Simulation summary

baddeleyite (O$_{2}$Zr), Ta-O pair (Ta$_\text{Zr}$–O$_\text{i}$), charge -1; r2SCAN (remark: such values missed their lab check); initial-state O 1s binding-energy shift from the perfect crystal (one atom 3.5 Å from the defect's centre, the higher in value of 2 sorts there): -0.08 eV; initial-state O 1s binding-energy shift from the perfect crystal (mean over 2 atoms 4.1 Å from the defect's centre): -0.30 eV; initial-state O 1s binding-energy shift from the perfect crystal (one atom 4.5 Å from the defect's centre): -0.26 eV; initial-state O 1s binding-energy shift from the perfect crystal (one atom 4.9 Å from the defect's centre): -0.26 eV; initial-state O 1s binding-energy shift from the perfect crystal (one atom 5.1 Å from the defect's centre): -0.39 eV
CN$_{4}$Si$_{2}$ [Aea2], Si-site Mn (Mn$_\text{Si}$); r²SCAN with HSE06 band edges (remark: such peaks were too low in GaN; this method missed its lab check on levels); emission peak if radiative (hole capture at charge -2): 2.58 eV
CdTe [F$\bar{4}$3m], in uniaxial strain normal to (111), lateral lattice held; HSE06 on r²SCAN geometries (remark: not checked against measurements); ideal strength in uniaxial strain (estimated at r2SCAN's peak strain): 5.78 GPa
SiCl adsorbed on Si-terminated Mo3Si(110) precovered with 4.4 Cl per nm², 1.35 nm² cell; r²SCAN+rVV10//rev-vdW-DF2 (remark: the same calculation in rev-vdW-DF2 missed its lab check on clean surfaces); formation energy (against SiH4(g), HCl(g) and H2(g)): -1.75 eV; change in adsorption energy from the clean surface (positive if weaker): -0.22 eV
the gas-phase oxidative addition Ir(acac)(cod) + CH3CH2I → Ir(C2H5)(acac)(cod)I, acac: acetylacetonate, cod: 1,5-cyclooctadiene; PBE0-D3(BJ)//ωB97X-D3(BJ) (remark: the same calculation in ωB97M-V missed its lab check on activation energies; backside and radical paths weren't searched); activation enthalpy at 298 K (from separated reactants, singlet path): 120.9 kJ/mol
Al(NH$_{2}$)Cl$_{2}$ + NH$_{3}$ → Al(NH$_{2}$)$_{2}$Cl + HCl (gas-phase protonolysis); ωB97M-V//ωB97X-D3(BJ); reaction enthalpy at 298 K: 64.2 kJ/mol; Gibbs energy of reaction at 100 °C and 1 bar: 64.9 kJ/mol; Gibbs energy of reaction at 200 °C and 1 bar: 64.7 kJ/mol; Gibbs energy of reaction at 300 °C and 1 bar: 64.2 kJ/mol; Gibbs energy of reaction at 400 °C and 1 bar: 63.6 kJ/mol
Si$_{2}$Ti [Fddd], unsupported nanowire of diameter 1.57 nm with its axis along [100], made, with a the shortest axis and c the longest, 66 atoms per repeat, as Ti22Si44; r2SCAN (remark: this method missed its lab check on elements' work functions; partly reconstructed from the ideal cut); work function: 4.31 eV
clean Ge(001)-(2×1) surface, neutral Ga atom on Ge's site, 1.28 nm² cell; HSE06-D3(BJ)//r²SCAN+rVV10 (remark: r2SCAN+rVV10 missed its lab check); segregation energy from the ninth atomic layer to the second atomic layer (negative if favourable): 0.02 eV
SiMeCl3 adsorbed on bare monoclinic HfO2(-111), coverage 0.76 per nm², reacted: split into SiCH3Cl2 (on Hf and O) and Cl (on Hf), 1 Si-Cl bond opened; HSE06-D3//r²SCAN+rVV10 (remark: not checked against measurements; other products may be lower); reactive adsorption energy from the gas (negative if exothermic): -3.16 eV
surface reaction H$_{2}$(ad) → 2 H(ad) on Ir(111) with coadsorbed cyclopentadienyl at 2.5 nm⁻², 1.61 nm² cell; rev-vdW-DF2 (remark: the saddle is mainly another motion than the bond's breaking); H-H distance in the transition state (breaking bond): 0.78 Å; magnitude of the transition state's imaginary frequency (rigid slab): 397 cm-1; net Bader charge on the adsorbate in the transition state: 0.00 e; zero-point correction to the forward barrier: 0.00 eV
InAl3As4 [P-43m], interstitial O, an ordered alloy, with the pure elements as reservoirs; HSE06 (remark: a lower state may be missing; not checked against measurements); formation energy with Fermi level in mid gap: -1.59 eV; most stable charge with Fermi level in mid gap: -2 e; formation energy with Fermi level at valence band top (charge 0): -1.41 eV; formation energy with Fermi level at valence band top (charge -2): 0.56 eV
Zn$_{2}$SnO$_{4}$ (P$_{4122}$) with 3.12% of the Zn atoms replaced by Hf (7.7×10²⁰ cm⁻³), periodic array of neutral dopants, site beside 6 O, at the undoped r2SCAN lattice, no spin-orbit coupling; LAK on r²SCAN geometries (remark: the same calculation in HSE06 missed its lab check); Fermi level above the valence band edge: 3.575 eV; rise of the absorption edge: 1.304 eV; optical effective mass of the electrons: 0.474 m_e; unscreened plasma energy: 2.12 eV
AlP (F-43m) with Cd on 1.56% of the Al sites (3.8×10²⁰ cm⁻³), periodic array of neutral dopants, at the undoped r2SCAN lattice, no spin-orbit coupling; LAK on r²SCAN geometries (remark: not checked against measurements; its carriers are neither clearly free nor bound; the valence band edge is ill-defined); shift on doping of the lowest level into which the valence band edge splits (minority spin): -0.145 eV; spectral weight of the lowest level into which the valence band edge splits (minority spin): 44 %; shift on doping of the second-lowest level into which the valence band edge splits (minority spin): 0.176 eV; spectral weight of the second-lowest level into which the valence band edge splits (minority spin): 54 %
amorphous In-Ga-Zn-O (In:Ga:Zn = 2:1:1), In atom (bonded to 7 O; 3.90 Å from the defect) at an O vacancy holding one H (charge -1; as H on metal; the missing O was bonded to 1 In, 2 Ga and 1 Zn; nearest metals Ga at 1.6 Å, Ga at 1.6 Å, Zn at 2.1 Å, In at 2.1 Å and In at 3.7 Å); HSE06 on r²SCAN geometries (remark: such values missed their lab check, which had only other elements; a learned potential made the glass; it may ionize in a larger cell; metals trap two of the electrons, and in HSE06 such forms are almost never as stable as charge +1); quadrupole coupling C_Q of ¹¹⁵In: -352 MHz
amorphous In-Zn oxide (In:Zn = 2:1), In atom (bonded to 5 O; 3.56 Å from the defect) at interstitial H (charge +1; as a hydroxyl; nearest metals In at 2.6 Å, In at 2.6 Å, In at 2.6 Å, In at 2.7 Å and Zn at 2.8 Å); r2SCAN (remark: such values missed their lab check, which had only other elements; a learned potential made the glass; includes a lasting rearrangement of the glass); quadrupole coupling C_Q of ¹¹⁵In: 170 MHz; field-gradient asymmetry η: 0.75
AuSn [P6$_{3}$/mmc], NiAs-type structure, in tension along [0001], other stresses relaxed; r2SCAN; volume change (at 10% tensile strain): 2.1 %
Y-V co-doped m-HfO$_{2}$ (P21/c), 6.25 cat% Y and 6.25 cat% V, stress-free, one quasi-random Hf28Y2V2O64 cell; r²SCAN+rVV10; mean Born effective charge of Y: 3.99 e; mean Born effective charge of Hf: 5.19 e; mean Born effective charge of V: 5.55 e; mean Born effective charge of O: -2.57 e
Si-C cleavage by HF(aq) in SiF$_{3}$-CH$_{2}$Si(OH)$_{3}$ (cluster model for SiC or SiCO), 3 further explicit waters, etchant at 1 mol/L, associative path; PBE0-D3(BJ)/SMD//B3LYP-D4 (remark: this method missed its lab check); Gibbs energy barrier at 25 °C (largest rise from the reactants or any minimum reached first): 131.5 kJ/mol; log10 of the Eyring rate per bond in s⁻¹ (25 °C, 1 mol/L of etchant): -10.2
PTa [I4$_{1}$md], freestanding 3.04 nm thick membrane with (112) surface orientation, made, 28 atomic layers, unlike faces with the top one Ta-terminated, 300 K, current along [1-10], by projection on atomic spheres; r2SCAN (remark: magnetic here, unlike the bulk, perhaps spuriously; functionals differ widely on its moments); share of the ballistic conductance (layer 7 from the top, Ta): 3.8 %; share of the ballistic conductance (layer 8 from the top, P): 0.3 %; share of the ballistic conductance (layer 9 from the top, Ta): 3.2 %; share of the ballistic conductance (layer 10 from the top, P): 0.1 %; share of the ballistic conductance (layer 11 from the top, Ta): 2.5 %; share of the ballistic conductance (layer 12 from the top, P): 0.1 %
a-InGaZnO$_{4}$ cooled at a rate of 3 × 10¹² K/s, In atom (bonded to 5 O at 2.03 to 2.28 Å), defect-free, quenched sample 6; r²SCAN with semicore states (remark: such values missed their lab check, which had only other elements; a learned potential made the glass); quadrupole coupling C_Q of ¹¹⁵In: 75 MHz
near-interface V_C for SiO$_{2}$ on polar-face 4H-SiC (model 3), 5.8 Å into the 4H-SiC from interface 2, the C face, (000-1), of 4H-SiC against SiO2, at a site bonded to 4 Si; HISS (remark: one site in one model; the same calculation in HSE06 missed its lab check); transition level above valence band of 4H-SiC (+2/+1): 1.80 eV; transition level above valence band of 4H-SiC (+1/0): 1.91 eV; transition level above valence band of 4H-SiC (0/-2): 3.21 eV
V_O defect in the interface region of a-Y$_{2}$O$_{3}$ on a-SiO$_{2}$, 4.3 Å into the amorphous Y2O3 from interface 1, at a site bonded to 3 Y; r2SCAN (remark: one site in one model; a lower structure may be missing; the same calculation in HSE06 missed its lab check); transition level above valence band of amorphous Y2O3 (+2/+1): 2.98 eV
GaN(0001) with three quarters of the topmost Ga atoms bearing OH and the remaining quarter bearing H$_{2}$O, reaction O-H* + Ti(NMe2)4 → O-Ti(NMe2)3* + HNMe2 (first ligand exchange), 1.05 nm² cell; rev-vdW-DF2//r²SCAN+rVV10 (remark: r2SCAN+rVV10 missed its lab check on barriers; a higher saddle may lie on the way; other bonds change too; the polar slab has an unscreened field; the saddle covers only a later part of the step; the saddle may be that of another motion); activation barrier (from the start of the path): 0.06 eV; transition-state energy (relative to the separated reactants): -0.80 eV
P21/c monoclinic Hf$_{0.5}$Zr$_{0.5}$O$_{2}$ with 6.25% La and 6.25% Gd cation-site substitution and 3.12% compensating O-site vacancies, stress-free, one quasi-random Hf14Zr14La2Gd2O62 cell; r2SCAN (remark: not checked against measurements); mean optical permittivity: 4.63